Computed values

Cd2SSe in P4/mmm (+2% biaxial strain in the (001) plane) was studied in PBE (remark: doubtful), where its density of states within about 0.2 eV of the Fermi level equals 0.100 states/eV per atom.

Within rSCAN, Ba-I is found to have a density of states within about 0.2 eV of the Fermi level of 1.232 states/eV per atom and a mean Fermi velocity of 3.861 10⁵ m/s.